Q: What does BEEF-vdW on rescaled rev-vdW-DF2 geometries give for O at a subsurface interstitial site of Si-terminated tetragonal MoSi2(112) (the most weakly bound atom of an adsorbed layer of 9.7 O atoms/nm² (8 per cell), with the others left on the surface, most stable site up to 2.15 Å deep) (remark: the same calculation in rev-vdW-DF2 missed its lab check on pure metals; the layer reconstructs the surface, and other reconstructions may be lower; a whole plane shifted sideways, so it may depend on the slab's size; metastable, as a structure with a displaced host atom lies over 1 eV lower; reference state: metastable, as a structure with another adatom moved lies lower)?
A: The ΔE vs. O(ads) is 1.06 eV.

Task: estimate the GGA-PBEsol result for the band of the N-C stretch of CH3 bonded to N (mixed with the N-C stretch of CH2 bonded to C and N; C-C stretch of CH3 bonded to C; the higher in wavenumber of 2 such; one mode per cell) at the reacting site after the step O-H* + Hf(NEtMe)4 → O-Hf(NEtMe)3* + HNEtMe on Si(100)-(2×1) with coadsorbed OH and H (one pair per dimer, all OH along one edge of the dimer row) (1.2 nm² cell) (remark: not checked against measurements; the product may have lower forms; rough, from few k-points).
Answer: in-plane infrared intensity Ix + Iy per cell 28 km/mol

Q: What does HSE give for a V_N carrying 2 extra H atoms near the Al2SiO5/GaN(0001) heterointerface (1.5 Å into the GaN from interface 1, the Ga face, (0001), of GaN against Al2SiO5) (remark: one site in one model; the passivant doesn't stay bonded at the defect; the defect moves or rebonds away from this site; includes a wider rearrangement of the stack; an unsure charge correction; this method missed its lab check)?
A: The thermodynamic charge-state transition energy (+5/+3) from the valence band top of GaN is 1.52 eV.

Task: estimate the rev-vdW-DF2 result for adsorbed CH3 on CoAl(110) (mixed Al/Co termination, Al(CH3) precoverage 7.7 nm⁻²) (0.91 nm² cell).
Answer: work function change upon adsorption, ΔΦ -0.15 eV and highest harmonic wavenumber of the adsorbate 2949 cm⁻¹

Q: What does PBE0-D3(BJ)//ωB97X-D3(BJ) give for the pre-reactive complex for the protonolysis reaction Ga(NH2)F2 + NH3 → Ga(NH2)2F + HF in the gas phase (singlet) (remark: not checked against measurements)?
A: The enthalpy relative to the separated reactants at 298 K is -119.6 kJ mol⁻¹.

Q: What does r²SCAN give for a Zn atom (bonded to 3 O; to 4 O without the defect; 1.48 Å from the defect) at an O vacancy (charge 0; the missing O was bonded to 1 Ga and 2 Zn; nearest metals Ga at 1.4 Å, Zn at 1.5 Å, Zn at 2.1 Å, Zn at 3.1 Å and In at 3.5 Å) in amorphous indium gallium zinc oxide with an atomic ratio of In:Ga:Zn = 2:1:3 (remark: not checked against measurements; a learned potential made the glass; with the core hole its sign may differ)?
A: The Zn 1s binding energy shift in the initial-state approximation, relative to the Zn mean in the pristine film is 0.55 eV and the Zn 1s BE shift (initial state only, same atom, defective minus pristine) is 0.93 eV.

Task: estimate the ωB97M-V/SMD//B3LYP-D4 result for the second intermediate in the aqueous cleavage of the Si-Si bond of SiHF2-SiH3 (a cluster model of silicon) by NH2O⁻ (3 further explicit waters, etchant at 1 mol/L, associative path; at this point: adduct).
Answer: WBI(Si–Si_leaving) 0.82, net atomic charge of the silicon centre from intrinsic atomic orbitals 1.32 e and q_IAO(leaving Si) 0.22 e

Task: estimate the HISS result for the point defect N_{O} in argutite (GeO2) (net spin 0 μB at charge +3 and 1 μB at charge +2) (remark: it has rearranged away from the named sites; one charge is never the lowest (negative U); the same atoms are lower as another defect; a lower electronic state was found; such values missed their lab check).
Answer: lattice relaxation energy in charge state +3, starting from the relaxed structure of charge state +2 2.61 eV